Computed values

Within PBEsol, randomly located silicon vacancy defects (V_Si) in FeSi2 [P4/mmm] (defect concentration 9% on the Si sublattice, 6.2 per 100 sites overall, FM starting configuration) (remark: not fully relaxed) is found to have a typical dNN(Fe–Fe) of 2.64 Å, a typical distance d(Fe–Si) to the closest Si atom of 2.29 Å and a typical dNN(Si–Si) of 2.35 Å.